Calculated properties

Calculations on Rh(EtCp)(CO)2 adsorbed on Rh(111) precovered with 5.7 NH per nm² (A = 1.57 nm²) with RPBE//rev-vdW-DF2 (remark: the same calculation in rev-vdW-DF2 missed its lab check on clean surfaces; it may split as it lands) yield a coverage-induced change in adsorption energy from the clean surface (positive if weaker) of 1.20 eV.
Calculations on adsorbed HCHO on Ru(0001) (cyclopentadienyl precoverage 1.9 nm⁻²) (A = 1.59 nm²) with rev-vdW-DF2 (remark: this method missed its lab check on clean surfaces; the clean surface's cell may differ in width) yield a coverage-induced change in adsorption energy from the clean surface (positive if weaker) of -0.03 eV.
Calculations on chd adsorbed on Ir(111) precovered with 1.9 (MeCp) per nm² (1.61 nm² cell, chd: 1,3-cyclohexadiene) with optB88-vdW//rev-vdW-DF2 (remark: the same calculation in rev-vdW-DF2 missed its lab check on clean surfaces; the clean surface's cell may differ in width) yield a coverage-induced change in adsorption energy from the clean surface (positive if weaker) of 0.27 eV.